Hf2N2O (space group C2/m) by evGW0 from r2SCAN -> least direct gap by evGW0 4.04 eV